Simulation summary

1. iron diboride [No. 62]: mBJ theoretical excess of the least direct gap over the band gap in mBJ 0.30 eV
2. KIOF4 [No. 6]: r2SCAN net moment 0.00 μB/atom
3. FeCH3PO3·H2O [No. 7]: HSE06 theoretical band gap 4.08 eV
4. Ca3Rh5As [No. 166]: r2SCAN+rVV10 volume 17.3 Å³/atom
5. cobalt(IV) oxide [No. 60]: r2SCAN net moment 0.33 μB/atom
6. Cs2RbHgF5 [No. 38]: r2SCAN energy of formation -2.48 eV/atom
7. yttrium orthoscandate [No. 148]: PBE energy of formation -3.50 eV/atom
8. MnPdBe2 [Fm-3m]: r2SCAN density 6.76 g/cm³, energy above competing phases 47 meV/atom, cohesive energy 4.09 eV/atom, states at Fermi level 0.28 per eV per atom
9. beryllium polyphosphate [No. 43]: PBE0 theoretical least direct gap 9.09 eV, density 2.44 g/cm³
10. MnHfN2 [No. 141]: r2SCAN+rVV10 largest atomic moment 3.84 μB, magnetisation 1.16 T, size of the spin polarisation at Fermi level 4 %, lead of parallel spins over the best other order 15.7 meV per magnetic atom
11. KNaCaCl4 [No. 74]: r2SCAN+rVV10 theoretical band gap 5.55 eV
12. Cs4CoTiO6 [No. 38]: r2SCAN+U largest atomic moment 2.93 μB, magnetisation 0.00 T, lead of parallel spins over the best other order -3 meV per magnetic atom
13. Ba2SrY4O9 [R3]: r2SCAN density 5.36 g/cm³, cohesive energy 6.47 eV/atom
14. NaBC [No. 160]: r2SCAN electronic permittivity by r2SCAN 8.60
15. NaF2(BF4) [No. 12]: r2SCAN net moment 0.00 μB/atom
16. Ti2WAl [No. 225]: a learned potential, harmonic, on a structure that the potential relaxed and DFT didn't lowest optical phonon at Γ (negative if imaginary) by a learned potential 166 cm⁻¹, highest phonon at Γ without the LO shift by a learned potential 335 cm⁻¹, lowest phonon among the waves that double the cell (negative if imaginary) by a learned potential 101 cm⁻¹, most imaginary phonon (negative, or 0 if there is none) by a learned potential 0 cm⁻¹, top of the phonon spectrum by a learned potential 362 cm⁻¹, mean phonon frequency by a learned potential 217 cm⁻¹
17. Mn4Ta2O9 [No. 165], double counting: following, kelvin: 600: PBEsol+DMFT at 600 K magnetic ions' share of the states at the poorer edge of the gap by DMFT, taken as 0 if there is no gap or a wide band sets it 3 %
18. manganese(II) carbodiimide [No. 43]: r2SCAN largest altermagnetic splitting 0.50 eV, mean altermagnetic splitting 0.157 eV, lead of the best altermagnetic order over the best other 12.2 meV per magnetic atom
19. Cr3Hf4S8 [C2/m]: r2SCAN mean voltage with Li down to 0.05 V 0.91 V, capacity for Li down to 0.05 V 381 mAh/g, change of volume with Li down to 0.05 V 86 %
20. Li3InO3 [No. 163]: r2SCAN energy of formation -1.95 eV/atom
21. PbBiFeTiO6 [No. 44]: r2SCAN+U volume 13.4 Å³/atom
22. Sc2Pt [No. 62]: r2SCAN energy of formation -1.05 eV/atom
23. SiBr2F2 [Fdd2]: HSE06 theoretical band gap 6.09 eV
24. NaMgP [Pnma]: r2SCAN volume 19.9 Å³/atom